Calculated properties

| Compound | Symmetry | Case | experiment | Method | Result |
|---|---|---|---|---|---|
| La2MgSr | Fm-3m | - | - | HSE06 hybrid DFT | density of states within about 0.2 eV of the Fermi level 0.756 states/eV per atom; mean Fermi velocity 4.407 10⁵ m/s; shear modulus (Hill average) 14.69 GPa; Young's modulus (Hill average) 37.04 GPa; elastic constant C11 33.21 GPa; elastic constant C12 22.09 GPa |
| B6Mo2Y | P6/mmm | with the lattice vectors of YNb2B6 | - | optB88-vdW | density of states within about 0.2 eV of the Fermi level 0.519 states/eV per atom |
| Ba3LaO4 | C2/m | biaxially strained by -4.5% in the (001) plane | - | DFT (PBEsol) | density of states within about 0.2 eV of the Fermi level 0.220 states/eV per atom; energy relative to the unstrained cell 43.34 meV/atom; mean in-plane stress, positive in tension -8.417 GPa |
| Al2Co2NiPt | P4mm | - | - | r²SCAN+SOC | density of states within about 0.2 eV of the Fermi level 0.549 states/eV per atom; largest spin moment on one atom 1.647 μB; largest orbital moment on one atom, in size 0.037 μB |
| AlCo2Ge | P4/mmm | - | - | r2SCAN meta-GGA | density of states within about 0.2 eV of the Fermi level 0.257 states/eV per atom; mean Fermi velocity 6.997 10⁵ m/s; spin polarisation near the Fermi level 39.97 %; largest spin moment on one atom 0.785 μB |
| C2N3Ru2W3 | P-6m2 | with the lattice vectors of Nb2W3C2N3 | - | HSE06 hybrid DFT | density of states within about 0.2 eV of the Fermi level 0.487 states/eV per atom |
| body-centered cubic potassium metal | - | biaxially strained by -1% in the (001) plane | unstrained K (Im-3m): plasma energy = 3.84 eV (300 K, extrapolated from infrared, Drude fit from infrared), plasma energy = 3.9 eV; unstrained K (bcc, Im-3m): plasma energy = 3.72 eV (optical) | DFT (PBEsol) | density of states within about 0.2 eV of the Fermi level 0.739 states/eV per atom; mean Fermi velocity 8.283 10⁵ m/s; Drude plasma energy (mean over directions) 4.232 eV; Drude plasma energy (in the basal plane) 4.235 eV; Drude plasma energy (along c) 4.226 eV; resistivity times mean free path, ρλ (mean over directions) 21.75 10⁻¹⁶ Ω m² |
| BaHfSb2 | R-3m | - | - | r2SCAN meta-GGA | density of states within about 0.2 eV of the Fermi level 0.175 states/eV per atom; mean Fermi velocity 5.577 10⁵ m/s |
| Ba2Zn2SnAs | P-6m2 | - | - | AM05 | density of states within about 0.2 eV of the Fermi level 0.745 states/eV per atom |
| Al2CuNiPt2Ti2 | P-4m2 | P = 10 GPa | - | MS-B86bl | density of states within about 0.2 eV of the Fermi level 0.574 states/eV per atom |
| AuHfSc2 | P4/mmm | - | - | DFT-LDA | density of states within about 0.2 eV of the Fermi level 1.055 states/eV per atom; mean Fermi velocity 3.133 10⁵ m/s |
| MgSnTe | F-43m | - | - | r2SCAN meta-GGA | density of states within about 0.2 eV of the Fermi level 0.511 states/eV per atom; mean Fermi velocity 5.002 10⁵ m/s; Drude plasma energy (mean over directions) 3.419 eV; resistivity times mean free path, ρλ (mean over directions) 24.64 10⁻¹⁶ Ω m² |